Simulation summary

Q: What does RPBE ΔSCF on r2SCAN+rVV10 geometries give for an N atom (in CH3N; bonded to C, and to 3 Ru of the surface) of the adsorbed product of the step NMe2* → NMe* + CH3* (earlier: NMe2 is adsorbed alone) on pristine Ru(0001) (at a coverage of 0.99/nm²) (remark: not checked against measurements; the product may have lower forms)?
A: The core-level N 1s binding-energy shift (relative to N bonded to H and 2 C in gaseous HNMe2, after adding the adsorbate-free surface's work function) is -2.11 eV.

Q: What does r2SCAN ΔSCF on r2SCAN+rVV10 geometries give for an N atom (bonded to 3 Si) of intact adsorbed trisilylamine on bare C54-TiSi2(001) (coverage 0.64 per nm²) (remark: not checked against measurements; the thin slab distorts; the surface is metastable, as it has a lower form; at best metastable, as a reacted form is lower; a bond of the surface opens)?
A: The N 1s binding energy shift relative to N bonded to 3 Si in gas-phase SiH₃(NSi₂H₆), with the work function of the adsorbate-free surface added is -2.17 eV, the initial-state contribution to ΔCEBE(N 1s) w.r.t. N bonded to 3 Si in an isolated SiH₃(NSi₂H₆) molecule, with the work function φ of the adsorbate-free slab added is 0.10 eV and the screening contribution to the N 1s binding energy shift with respect to N bound to 3 Si in gaseous SiH₃(NSi₂H₆), with the work function of the adsorbate-free surface added is -2.27 eV.

Task: estimate the HSE06 ΔSCF on r2SCAN geometries result for the Nᵢ-Nᵢ associate in monoclinic HfO₂ (charge -2, on the O site with 3 Hf at 2.04 to 2.14 Å, atom: N with 1 N at 1.24 Å and 3 Hf at 2.19 to 2.60 Å, part of the defect) (remark: such values missed their lab check).
Answer: N 1s binding energy minus that of nitrogen substituting for oxygen in charge state -1 3.16 eV

Q: What does HSE06 ΔSCF on r2SCAN+rVV10 geometries give for an N atom (in a molecule with no bond to the surface; bonded to 2 C and Sn; accepting an H bond from O; one of 3 alike) of intact adsorbed Sn(NMe2)4 on (101) surface of α-cristobalite SiO₂ with a single-silanol density of 4.9 nm⁻² (at a coverage of 0.61/nm²) (remark: not checked against measurements)?
A: The N 1s core-level shift relative to N bonded to 2 C and Sn in gas-phase Sn(NMe2)4 is 1.21 eV.

Q: What does HSE06 ΔSCF on r2SCAN geometries give for a V(N) center in c-BN (charge +1, atom: N with 4 B at 1.52 to 1.59 Å, 2.5 Å from the defect) (remark: such values missed their lab check)?
A: The N 1s core-level shift relative to the perfect crystal is 0.76 eV.

Task: estimate the PBEsol ΔSCF on r2SCAN+rVV10 geometries result for an N atom (bonded to 2 C and Zr; one of 2 alike) of intact adsorbed ZrCp(NMe2)3 on amorphous Si3N4 with 4.3 NH2 and 4.3 NH per nm² (coverage 0.86 per nm²) (remark: not checked against measurements; one small patch, and a learned potential made the glass; the surface is metastable, as it has a lower form; partly dissociated, with a bond stretched by over 18%; a bond of the surface opens).
Answer: XPS chemical shift of N 1s relative to nitrogen bonded to 2 C and Zr in gaseous cyclopentadienyl tris(dimethylamino)zirconium -0.58 eV

Task: estimate the r2SCAN ΔSCF on r2SCAN+rVV10 geometries result for an N atom (in C8H25N4Zr; bonded to 2 C and Zr, and to Ga of the surface) of reacted Zr(NMe2)4 (turned into C8H25N4Zr (with H from the slab, on Ga and O)) on amorphous InGaZnO₄ with 6.9 OH groups/nm² (at a coverage of 0.86/nm²) (remark: not checked against measurements; one small patch, and a learned potential made the glass; the surface is metastable, as it has a lower form; other products may be lower).
Answer: binding-energy shift of the N 1s photoelectron peak relative to the N site bonded to 2 C and Zr in the gas-phase TDMAZ precursor 0.46 eV, ΔE_initial(N 1s) relative to N bonded to 2 C and Zr in Zr(NMe₂)₄(g) 1.32 eV and final-state (screening) part of the N 1s shift (relative to N bonded to 2 C and Zr in gaseous Zr(NMe2)4) -0.86 eV

Q: What does r2SCAN ΔSCF on r2SCAN+rVV10 geometries give for an N atom (bonded to N and C, and to 2 Mo of the surface) of intact adsorbed benzotriazole on Mo(110)-(2×1)-O (θ = 1/2, 3-fold hollow sites) (at a coverage of 0.89/nm²) (remark: not checked against measurements)?
A: The core-level N 1s binding-energy shift (relative to N bonded to N and C in gaseous benzotriazole, after adding the adsorbate-free surface's work function) is -0.46 eV, the initial-state part of the N 1s shift (relative to N bonded to N and C in gaseous benzotriazole, after adding the adsorbate-free surface's work function) is 2.89 eV and the final-state (screening) part of the N 1s shift (relative to N bonded to N and C in gaseous benzotriazole, after adding the adsorbate-free surface's work function) is -3.35 eV.

Task: estimate the HSE06 ΔSCF on r2SCAN geometries result for the B(Ga)-O(N) associate in GaN (charge +1, atom: N with 1 B at 1.53 Å and 3 Ga at 2.03 Å, 1.5 Å from the defect) (remark: such values missed their lab check).
Answer: N 1s core-level shift relative to the perfect crystal 0.92 eV

Task: estimate the PBEsol ΔSCF on r2SCAN+rVV10 geometries result for an N atom (in N2, which has no bond to the surface; bonded to N; accepting an H bond from O; one of 2 alike) of reacted N2O (split into N2 (with no bond to the surface) and O (on Ti)) on (111) surface of TiN with a full oxygen overlayer where the next nitrogen layer would lie and hydrogen on every third oxygen atom (at a coverage of 1.08/nm²) (remark: not checked against measurements; an idealized termination; other products may be lower; a charge-transfer final state, so the main line may lie higher).
Answer: N 1s binding energy plus the adsorbate-free surface's work function, minus the same level's binding energy for N bonded to N in gas-phase N₂O -4.28 eV

Task: estimate the HSE06 ΔSCF on r2SCAN+rVV10 geometries result for an N atom (bonded to 2 C and Ta; one of 3 alike) of intact adsorbed Ta(NMe2)5 on bare Si(100) in the p(2×2) buckled-dimer reconstruction (at a coverage of 0.85/nm²) (remark: not checked against measurements; partly dissociated, with a bond stretched by over 18%; at best metastable, as a reacted form is lower; less sure, as electrons probably drifted into a level that the hole pulls down).
Answer: core-level N 1s binding-energy shift (relative to N bonded to 2 C and Ta in gaseous Ta(NMe2)5, 1.45, 1.45 and 2.04 Å from its heavy neighbours) 2.10 eV

Q: What does r2SCAN ΔSCF on HSE06 geometries give for an N atom (bonded to 1 Al at 1.90 Å and 3 Ga at 1.95 to 1.96 Å; 6.1 Å into the Al0.25Ga0.75N from the interface at the N face (000-1) of Al0.25Ga0.75N) in a stack of Al₂O₃ on (0001) Al₀.₂₅Ga₀.₇₅N (remark: atoms' shifts narrowly missed their lab check; one small model of the interface; the glass has partly ordered)?
A: The N 1s core-electron binding energy shift (ΔCEBE), with the Al₀.₂₅Ga₀.₇₅N interior average set to zero is 0.00 eV.

Q: What does HSE06 ΔSCF on r2SCAN geometries give for the F(O)-N(O) associate in bixbyite In₂O₃ (charge 0, atom: N with 4 In at 2.12 to 2.17 Å, part of the defect) (remark: such values missed their lab check)?
A: The N 1s binding energy minus that of nitrogen substituting for oxygen in charge state -1 is 0.69 eV.

Task: estimate the HSE06 ΔSCF on r2SCAN+rVV10 geometries result for an N atom (in C6H18HfN3; bonded to 2 C and Hf) of the adsorbed product of the step O-H* + Hf(NMe2)4 → O-Hf(NMe2)3* + HNMe2 on hydroxylated monoclinic ZrO₂ (1̄11) facet with 4.5 μ-OH groups per nm² (at a coverage of 0.75/nm²) (remark: not checked against measurements; the product may have lower forms).
Answer: shift of the nitrogen 1s binding energy from that of nitrogen bonded to 2 C and one Hf in tetrakis(dimethylamino)hafnium vapour -0.74 eV

Task: estimate the r2SCAN ΔSCF result for the Si(Al)-Nᵢ associate in AlN (charge 0, atom: N with 1 N at 1.47 Å, 1 Si at 1.65 Å and 3 Al at 2.02 to 2.15 Å, part of the defect) (remark: such values missed their lab check).
Answer: N 1s core-level shift relative to the perfect crystal 0.65 eV, initial-state term of ΔE_B(N 1s) (defective minus perfect crystal) 0.53 eV and final-state relaxation contribution to the N 1s BE shift from the perfect-lattice value 0.12 eV

Task: estimate the r2SCAN ΔSCF on r2SCAN+rVV10 geometries result for an N atom (in C6H6N; bonded to H and C, and to 2 Al of the surface; donating 2 H bonds to O) of the adsorbed product of the step OH* + aniline → NHPh* + H2O on hydroxyl-terminated α-Al₂O₃(0001) at a bridging OH coverage of 15.3 nm⁻² (at a coverage of 0.73/nm²) (remark: not checked against measurements; the product may have lower forms).
Answer: N 1s binding energy shift relative to N bonded to 2 H and C in gas-phase aniline -3.75 eV, initial-state part of the N 1s shift (relative to N bonded to 2 H and C in gaseous aniline) -2.09 eV and final-state (screening) part of the N 1s shift (relative to N bonded to 2 H and C in gaseous aniline) -1.66 eV

Q: What does HSE06 ΔSCF give for an N atom (bonded to 3 Si at 1.71 to 1.74 Å; 4.6 Å from the defect's centre; 1.8 Å into the amorphous Si3N4 from the interface) at an O vacancy (charge 0; 1.4 Å into the amorphous SiO2 from the interface) in a stack of SiO₂ film on Si₃N₄ (remark: atoms' shifts narrowly missed their lab check; one small model of the interface; atoms move off their sites)?
A: The XPS binding-energy shift of N 1s from the same atom's defect-free value is -0.21 eV.

Q: What does RPBE ΔSCF on r2SCAN+rVV10 geometries give for an N atom (bonded to 3 H, and to Ru of the surface) of intact adsorbed NH3 on clean RuAl(110) surface (at a coverage of 1.00/nm²) (remark: not checked against measurements)?
A: The N 1s binding energy shift relative to N bonded to 3 H in gas-phase NH₃, with the work function of the adsorbate-free surface added is -0.74 eV.

Task: estimate the HSE06 ΔSCF result for an N atom (bonded to 4 Ga at 1.89 to 2.17 Å; 1.9 Å from the defect's centre; 1.2 Å into the GaN from the interface at the Ga face (0001) of GaN) at a Ga dangling bond (backed by three N) (charge +1; 1.1 Å into the GaN from the interface at the Ga face (0001) of GaN) in a stack of SiO₂ on polar GaN surfaces (remark: atoms' shifts narrowly missed their lab check; one small model of the interface).
Answer: XPS binding-energy shift of N 1s from the same atom's defect-free value 0.94 eV

Q: What does PBEsol ΔSCF on HSE06 geometries give for an N atom (bonded to 3 Si at 1.73 to 1.89 Å; 1.9 Å from the defect's centre; 0.9 Å into the 4H-SiC from the interface) at a Si dangling bond (backed by two C and one N) (charge -1; 0.4 Å into the 4H-SiC from the interface) in a stack of nitrided SiO2 on 4H-SiC(11-20) (remark: atoms' shifts narrowly missed their lab check; one small model of the interface)?
A: The XPS binding-energy shift of N 1s from the same atom's defect-free value is -1.10 eV, the initial-state contribution to the N 1s core-level shift relative to the same atom without the defect is -0.97 eV and the final-state relaxation contribution to the N 1s BE shift vs. the same atom with no defect is -0.13 eV.